## Cs2CeSc2S6 (C2/m)
r²SCAN+rVV10 shifted to the HSE06 gap results
RI (λ = 589 nm, ⊥ ab plane): 2.20
n (E ∥ a, λ = 589 nm): 2.49
nb(589 nm): 2.49

## Rb3Sm3ZrSe8 (R-3m)
r²SCAN+rVV10 shifted to the HSE06 gap results
no(589 nm): 2.69
refractive index nc at 589 nm: 2.38

## KNa2TlI4 (P2/m)
r²SCAN+rVV10 shifted to the HSE06 gap results
nb(589 nm): 2.03
n (E ∥ a, λ = 589 nm): 2.03
RI (λ = 589 nm, ⊥ ab plane): 2.07

## Cs3PCl7 (P4/mbm)
r²SCAN+rVV10 shifted to the HSE06 gap results
no(589 nm): 1.92
refractive index nc at 589 nm: 1.86

## Cs2Li3GaSe4 (Ibam)
r²SCAN+rVV10 shifted to the HSE06 gap results
n (E ∥ a, λ = 589 nm): 2.20
nb(589 nm): 2.21
refractive index nc at 589 nm: 2.19

## Rb3MoF7 (Cm)
r²SCAN+U shifted to the HSE06 gap results
n(589 nm) at 18° from the a axis: 1.51
principal index of refraction at λ = 589 nm with vibration direction 62° from c: 1.54
nb(589 nm): 1.54

## Cs3Tl3CuBr8 (C2/m)
r²SCAN+rVV10 shifted to the HSE06 gap results
589 nm index of refraction with vibration direction approximately normal to (100): 1.81
principal index of refraction at λ = 589 nm with vibration direction 4° from c: 1.95
nb(589 nm): 1.95

## Pa2AmO7 (R-3m)
r²SCAN shifted to the HSE06 gap results
no(589 nm): 2.35
refractive index nc at 589 nm: 2.52

## MgZr(BO3)2 (R-3)
r²SCAN shifted to the HSE06 gap results
no(589 nm): 1.84
refractive index nc at 589 nm: 1.78

## NaFe2Cl8 (C2/m)
r²SCAN+U+rVV10 shifted to the HSE06 gap results
n(589 nm) at 22° from the a axis: 1.57
nb(589 nm): 1.78
principal index of refraction at λ = 589 nm with vibration direction 11° from c: 2.10

## C28H26N4NiS4 (P-1)
r²SCAN+rVV10 shifted to the HSE06 gap results
refractive index at 589 nm in a direction 43° from the b axis: 1.73
n(589 nm) at 51° from the a axis: 1.85
n(589 nm) at 39° from the a axis: 2.09

## Ba2MgUS6 (P21/c)
r²SCAN+rVV10 shifted to the HSE06 gap results
nb(589 nm): 2.82
principal index of refraction at λ = 589 nm with vibration direction 15° from c: 2.83
n(589 nm) at 50° from the a axis: 2.85

## MnInF5 (Immm)
r²SCAN+U shifted to the HSE06 gap results
n (E ∥ a, λ = 589 nm): 1.47
nb(589 nm): 1.46
refractive index nc at 589 nm: 1.47

## NaHgGaF6 (P-31c)
r²SCAN shifted to the HSE06 gap results
no(589 nm): 1.54
refractive index nc at 589 nm: 1.49

## MgCdGe2P4 (I-4)
r²SCAN shifted to the HSE06 gap results
no(589 nm): 3.46
refractive index nc at 589 nm: 3.54

## RbNpSeS (R3m)
r²SCAN+rVV10 shifted to the HSE06 gap results
no(589 nm): 2.99
refractive index nc at 589 nm: 2.35

## CuSe2Br (P21/c)
r²SCAN+rVV10 shifted to the HSE06 gap results
index of refraction at 589 nm almost perpendicular to the ab-plane: 3.00
nb(589 nm): 3.46
n(589 nm) at 3° from the a axis: 4.18

## K3NaSi4 (P21/c)
r²SCAN shifted to the HSE06 gap results
nb(589 nm): 3.29
n(589 nm) at 11° from the a axis: 3.29
principal index of refraction at λ = 589 nm with vibration direction 35° from c: 3.50

## C10H10N8 (P21/c)
r²SCAN+rVV10 shifted to the HSE06 gap results
index of refraction at 589 nm almost perpendicular to the ab-plane: 2.03
n(589 nm) at 5° from the a axis: 2.11
nb(589 nm): 3.68

## AgOs(PO4)2 (C2/m)
r²SCAN shifted to the HSE06 gap results
RI (λ = 589 nm, ⊥ ab plane): 1.23
n(589 nm) at 25° from the a axis: 2.27
refractive index at 589 nm in a direction 25° from the b axis: 2.68

## BaAl2TiO6 (C2/c)
r²SCAN shifted to the HSE06 gap results
589 nm index of refraction with vibration direction approximately normal to (100): 1.75
nb(589 nm): 1.82
principal index of refraction at λ = 589 nm with vibration direction 7° from c: 1.84

## SrSi2O5 (Cmce)
r²SCAN shifted to the HSE06 gap results
n (E ∥ a, λ = 589 nm): 1.77
nb(589 nm): 1.78
refractive index nc at 589 nm: 1.76

## C16H13Br4N (P-1)
r²SCAN+rVV10 shifted to the HSE06 gap results
n(589 nm) at 37° from the a axis: 1.60
refractive index at 589 nm in a direction 31° from the b axis: 1.98
principal index of refraction at λ = 589 nm with vibration direction 38° from c: 2.27

## C20H36BrCuN4 (I-4m2)
r²SCAN+rVV10 shifted to the HSE06 gap results
no(589 nm): 1.62
refractive index nc at 589 nm: 1.59

## Tl5ScS4 (C2/m)
r²SCAN+rVV10 shifted to the HSE06 gap results
n(589 nm) at 17° from the a axis: 3.69
nb(589 nm): 3.98
principal index of refraction at λ = 589 nm with vibration direction 35° from c: 4.35

## Cs2CuNbSe4 (Fddd)
r²SCAN+rVV10 shifted to the HSE06 gap results
n (E ∥ a, λ = 589 nm): 2.64
nb(589 nm): 2.40
refractive index nc at 589 nm: 2.36

## MnPaReO6 (P-31c)
r²SCAN+U shifted to the HSE06 gap results
no(589 nm): 1.57
refractive index nc at 589 nm: 1.79

## CaMg2FeH8 (P-3m1)
r²SCAN shifted to the HSE06 gap results
no(589 nm): 2.04
refractive index nc at 589 nm: 2.01

## Na3YCr2S6 (C2/m)
r²SCAN shifted to the HSE06 gap results
RI (λ = 589 nm, ⊥ ab plane): 2.42
nb(589 nm): 2.71
n (E ∥ a, λ = 589 nm): 2.71

## AcMgGeI (R-3m)
r²SCAN+rVV10 shifted to the HSE06 gap results
no(589 nm): 3.98
refractive index nc at 589 nm: 4.09

## Co2P3O10 (P-1)
r²SCAN+U shifted to the HSE06 gap results
n(589 nm) at 53° from the a axis: 1.56
refractive index at 589 nm in a direction 43° from the b axis: 1.36
n(589 nm) at 38° from the a axis: 1.68

## Rb2Pb3Cl8 (C2/m)
r²SCAN+rVV10 shifted to the HSE06 gap results
n(589 nm) at 4° from the a axis: 1.82
index of refraction at 589 nm almost perpendicular to the ab-plane: 1.84
nb(589 nm): 1.85